tetragonal NbWAl₆ (P4/mmm) | DFT-r2SCAN | lowest optical phonon at the zone centre (negative if imaginary): 125.6 cm⁻¹
monoclinic Al₄SbPAs₂ (Pm), +0.75% uniaxial strain along [001] | PET-MAD-S 1.6 (machine-learned potential) | lowest optical phonon at the zone centre (negative if imaginary): 59.27 cm⁻¹
ZnHgSTe (R3m) | DFT-PBE | lowest optical phonon at the zone centre (negative if imaginary): 22.38 cm⁻¹
GaAlAsSb (P3m1), +1.8% shear strain between [1-100] and [0001] | PET-OMAD-S (machine-learned potential) | lowest optical phonon at the zone centre (negative if imaginary): 49.57 cm⁻¹
layered hexagonal ScN | DFT-PBE | lowest optical phonon at the zone centre (negative if imaginary): 224.7 cm⁻¹
monoclinic CaZn₃O₄ (Pm) | DFT-PBE | lowest optical phonon at the zone centre (negative if imaginary): 84.71 cm⁻¹
trigonal Sr₃HfTi₂O₉ (P3̄m1) | DFT-PBEsol (remark: doubtful) | lowest optical phonon at the zone centre (negative if imaginary): 36.86 cm⁻¹
Ru | DFT-PBEsol | lowest optical phonon at the zone centre (negative if imaginary): 196.1 cm⁻¹
tetragonal Pb₂NbSnO₆ (P4/mmm) | MACE-MPA-0 (machine-learned potential) | lowest optical phonon at the zone centre (negative if imaginary): -83.10 cm⁻¹
rhombohedral Sn₂CO (R3̄m) | SevenNet-l3i5 (machine-learned potential) | lowest optical phonon at the zone centre (negative if imaginary): -285.3 cm⁻¹
orthorhombic W₃Re (Immm) | DFT-PBEsol | lowest optical phonon at the zone centre (negative if imaginary): 104.8 cm⁻¹
Ga3PAs2 (Imm2) | PET-OMat-S (machine-learned potential) | lowest optical phonon at the zone centre (negative if imaginary): 74.93 cm⁻¹